Computed values

r2SCAN meta-GGA predicts that an O atom (bonded to 4 Zn; 3.39 Å from the defect) at interstitial H (charge -1; as a hydroxyl; nearest metals Zn at 2.3 Å, Zn at 2.4 Å, Zn at 2.6 Å, Ga at 2.6 Å and Zn at 2.6 Å) in amorphous gallium-zinc oxide (1:5 Ga:Zn) (remark: not checked against measurements; a learned potential made the glass; metals trap two of the electrons, and in HSE06 such forms are almost never as stable as charge +1; includes a lasting rearrangement of the glass; without the cell's charged background, about 0.2 eV higher per unit of positive charge; with the core hole its sign may differ) has an initial-state O 1s core-level shift (CLS) from the mean O binding energy in the defect-free film of 0.26 eV and an O 1s binding energy shift without final-state effects, relative to the same atom in the absence of the defect of 0.10 eV. r2SCAN meta-GGA predicts that an O atom (bonded to 4 In; to 3 In without the defect; 3.58 Å from the defect) at an O vacancy (charge +2; the missing O was bonded to 2 In and 1 Zn; nearest metals In at 2.1 Å, Zn at 2.4 Å, In at 3.0 Å, Zn at 3.0 Å and In at 3.2 Å) in amorphous indium-zinc oxide (2:1 In:Zn) (remark: not checked against measurements; a learned potential made the glass; includes a lasting rearrangement of the glass; without the cell's charged background, about 0.2 eV higher per unit of positive charge; with the core hole its sign may differ) has an initial-state O 1s core-level shift (CLS) from the mean O binding energy in the defect-free film of 0.53 eV and an O 1s binding energy shift without final-state effects, relative to the same atom in the absence of the defect of 0.10 eV. r2SCAN meta-GGA gives an O atom (neighbours Zn at 2.00 Å (which has 5 O), In at 2.09 Å (6 O), In at 2.12 Å (6 O); 2.66 Å from the defect) at an O vacancy (charge +2; the missing O was bonded to 4 In; nearest metals In at 2.0 Å, In at 2.5 Å, In at 2.9 Å, In at 3.0 Å and Zn at 3.2 Å) in amorphous In-Zn oxide (In:Zn = 5:1) (remark: not checked against measurements; a learned potential made the glass; includes a lasting rearrangement of the glass; without the cell's charged background, about 0.2 eV higher per unit of positive charge; with the core hole its sign may differ) an initial-state O 1s core-level shift (CLS) from the mean O binding energy in the defect-free film of -0.67 eV and an O 1s binding energy shift without final-state effects, relative to the same atom in the absence of the defect of -0.71 eV. r2SCAN meta-GGA predicts that an O atom (bonded to 2 In, 1 Ga and 1 Zn; 3.72 Å from the defect) at interstitial H (charge +1; as a hydroxyl; nearest metals Zn at 2.4 Å, In at 2.5 Å, Zn at 2.7 Å, In at 2.8 Å and Ga at 2.8 Å) in amorphous In-Ga-Zn oxide (In:Ga:Zn = 3:1:2) (remark: not checked against measurements; a learned potential made the glass; without the cell's charged background, about 0.2 eV higher per unit of positive charge; with the core hole its sign may differ) has an initial-state O 1s core-level shift (CLS) from the mean O binding energy in the defect-free film of 0.27 eV and an O 1s binding energy shift without final-state effects, relative to the same atom in the absence of the defect of 0.08 eV.